Computed values

(011) surface of orthorhombic Hf0.5Zr0.5O2 in space group Pbcn (No. 60), at a water chemical potential of -1.5 eV relative to the isolated molecule at 0 K, lowest termination found / r2SCAN+rVV10 (remark: this method missed its lab check) / γ: 1.70 J m⁻²
Ta3N5 in non-crystalline form, reaction Ta-N + CH3OH → Ta-OCH3 + H-N of one molecule with one Ta-N bond, one bond chosen for a low-lying TS, d(Ta–N) = 1.98 Å, ∠Ta–N–Ta = 95° and 159° from this bond, 5 N on the attacked Ta, 3 Ta on the leaving N / r2SCAN+rVV10 (remark: a learned potential made the glass; other bonds change too; the attacked bond doesn't fully break) / transition-state ΔZPE with respect to the free molecule and the bare glass: 0.00 eV
zinc monoxide, zinc-site chromium (Cr(Zn)), charge +1, spin 3/2, about Cs symmetry, nucleus: O with 1 Cr at 1.91 Å and 3 Zn at 1.99 to 2.04 Å, 1.91 Å from the atom with the most spin, mean of 2 alike / PBEsol on HSE06 geometries / ¹⁷O hyperfine coupling (A_xx + A_yy + A_zz)/3: -9.69 MHz / uniaxial hyperfine constant b of the oxygen-17 nucleus (A∥ = a + 2b): -1.51 MHz / oxygen-17 quadrupole coupling constant (QCC): 0.55 MHz / local spin population from Voronoi analysis: 0.046 electrons
titanium in P63/mmc, No. 194, Pb substituting for Ti at the I2 intrinsic stacking fault on (0001) / DFT-r2SCAN (remark: this method probably overstates the magnetism) / nearest-neighbor distance of Pb on the site nearest the fault plane: 2.961 Å / shortest interatomic distance to Pb at a site far from the fault: 2.944 Å / defect relaxation volume away from the fault, in the bulk-like region: 5.9 Å3
pristine tantalum (110) substrate, C atom (bonded to H and 2 C, and to 2 Ta of the surface; C-C 1.50 Å, C-surface Ta 2.37 to 2.45 Å) of intact adsorbed pyridine, areal coverage of 0.81 per square nanometer / r2SCAN ΔSCF on r2SCAN+rVV10 geometries (remark: not checked against measurements) / core-level C 1s binding-energy shift (relative to C bonded to H and 2 C in gaseous pyridine, 1.39 and 1.39 Å from its heavy neighbours, after adding the adsorbate-free surface's work function): -1.67 eV / initial-state part of the C 1s shift (relative to C bonded to H and 2 C in gaseous pyridine, 1.39 and 1.39 Å from its heavy neighbours, after adding the adsorbate-free surface's work function): 1.34 eV / final-state (screening) part of the C 1s shift (relative to C bonded to H and 2 C in gaseous pyridine, 1.39 and 1.39 Å from its heavy neighbours, after adding the adsorbate-free surface's work function): -3.01 eV
pristine molybdenum (110) substrate, Si atom (bonded to 3 H, and to 3 Mo of the surface) of intact adsorbed SiH3, areal coverage of 0.89 per square nanometer / RPBE ΔSCF on r2SCAN+rVV10 geometries (remark: its lab check passed, but had no case like this; at best metastable, as a reacted form is lower) / Si 2p3/2 BE (vs. E_F, one-point calibration to experiment): 99.73 eV
monoclinic zirconium oxide, nitrogen–calcium complex (N(O)–Ca(Zr)), ground-state structure at each charge state q / DFT-HSE06 (remark: the supercell may bias an open shell's anisotropy; not checked against measurements) / variation in defect formation energy with Fermi level at the top of the valence band, charge state +2, isotropic volume change of -1.5%: 244 meV / variation in defect formation energy with Fermi level at the top of the valence band, charge state +2, isotropic volume change of +1.5%: -243 meV / formation enthalpy change of the defect in charge state +2 with -2% equibiaxial strain in the (001) plane, Fermi energy at the valence-band edge: 84 meV / formation enthalpy change of the defect in charge state +2 with +2% equibiaxial strain in the (001) plane, Fermi energy at the valence-band edge: -305 meV / formation energy change ΔE_form at the VBM for defect charge +2 (uniaxial stress ∥ [100], -1% strain): 108 meV / formation energy change ΔE_form at the VBM for defect charge +2 (uniaxial stress ∥ [100], +1% strain): -110 meV
RuCl2(CO)3 on the (0001) surface of ruthenium precovered with 23.6 boron atoms per nm², surface cell area 1.02 nm² / RPBE//rev-vdW-DF2 (remark: the same calculation in rev-vdW-DF2 missed its lab check on clean surfaces; the surface itself rearranges; the layer has a lower arrangement that the search missed; the search may have missed a lower arrangement of the layer) / E_ads (negative if bound): -1.19 eV
AlHI2* → AlI2* + H* on Al/Cu-terminated θ-CuAl2(101) / r2SCAN+rVV10//rev-vdW-DF2 (remark: the same calculation in rev-vdW-DF2 missed its lab check) / activation energy from the adsorbed reactant: 0.27 eV / E_TS relative to the gas-phase reactant: -1.76 eV
SnO2 in non-crystalline form, reaction Sn-O + H2 → Sn-H + H-O of one molecule with one Sn-O bond, product of attack at the Sn of one SnO6 unit, on a typical 2.03 Å bond whose leaving O was shared by 3 Sn at 107° and 127° to it / r2SCAN+rVV10 (remark: a learned potential made the glass; other bonds change too; reducing the cations instead may be far more favourable; the attacked bond doesn't fully break) / distance of the departing oxygen atom from the attacked tin atom: 2.33 Å / Sn–H distance (attacked atom to the molecule's attacking atom): 1.79 Å / attacking hydrogen–transferred hydrogen separation: 2.45 Å / O(leaving)–H(transferred) distance: 0.98 Å
HCOOH(ads) → COOH(ads) + H(ads) on Rh(211) at a CO precoverage of 9.4 nm⁻², surface cell area 1.07 nm² / harmonic transition-state theory on optB88-vdW//rev-vdW-DF2 (remark: the same calculation in rev-vdW-DF2 missed its lab check on clean surfaces' barriers; the barrier may be too high, as the path starts above the reactants' lowest state; any barrier to entering the layer is left out) / log₁₀ of the reaction probability per gas-surface collision at 300 °C, without blocking by the layer: -6.2
reaction 3/2 Pt(s) + O2(g) → 1/2 Pt3O4(s) / optB88-vdW//rev-vdW-DF2 (remark: not checked against measurements) / electronic energy change of the reaction, ΔE: -2.13 eV / Δ_rG at 200 °C, p_i = 1 bar for every gas: -1.19 eV / Δ_rG at 300 °C, p_i = 1 bar for every gas: -1.00 eV / Δ_rG at 400 °C, p_i = 1 bar for every gas: -0.82 eV
4H-carborundum, vacancy–scandium complex (v(Si)–Sc(Si)), kk configuration on Si sites, total magnetic moment 1 μ_B for q = 0 and 2 μ_B for q = -1 / DFT-HSE06 (remark: the same atoms are lower as another defect; the spin is unsure; may be a broken-symmetry spin state; such values missed their lab check) / Franck–Condon energy E_FC in final charge state 0, from the ground-state geometry of initial charge state -1: 0.44 eV / Huang–Rhys factor in charge state 0, starting from the geometry of charge state -1: 6.5 / ħΩ (charge 0, 0/-1 configuration coordinate): 60 meV / Franck–Condon energy E_FC in final charge state -1, from the ground-state geometry of initial charge state 0: 0.37 eV / Huang–Rhys factor in charge state -1, starting from the geometry of charge state 0: 5.9 / ħΩ (charge -1, 0/-1 configuration coordinate): 54 meV
sinoite (disilicon dinitride oxide), silicon-site scandium (Sc(Si)), charge +1, spin 1, about C1 symmetry, nucleus: Si with 1 O at 1.61 Å and 3 N at 1.70 to 1.73 Å, 3.36 Å from the atom with the most spin / r2SCAN on HSE06 geometries (remark: the isotropic part lacks core polarization) / ²⁹Si isotropic hyperfine coupling constant: 12.6 MHz / silicon-29 dipolar hyperfine coupling constant (A∥ − A_iso)/2: 0.21 MHz
clean β-Ga2O3(010) slab, C atom (bonded to O and Mo; one of 5 alike) of intact adsorbed Mo(CO)6, areal coverage of 0.73 per square nanometer / HSE06 ΔSCF on r2SCAN+rVV10 geometries (remark: its lab check passed, but had no case like this; the surface is metastable, as it has a lower form; less sure, as electrons probably drifted into a level that the hole pulls down) / C 1s binding energy (referenced to the vacuum level of the adsorbate-free surface, calibrated to one measured line): 293.87 eV
ordered Mg0.5Zn0.5Se in P-4m2, No. 115, zinc-site tantalum (Ta(Zn)), ordered alloy / r2SCAN+rVV10 / distance between Ta and its nearest neighbor Se in the +1 charge state: 2.55 Å / off-center displacement of Ta (charge state +1): 0.01 Å / distance between Ta and its nearest neighbor Se in the 0 charge state: 2.51 Å / off-center displacement of Ta (charge state 0): 0.40 Å / distance between Ta and its nearest neighbor Se in the -1 charge state: 2.58 Å / off-center displacement of Ta (charge state -1): 0.44 Å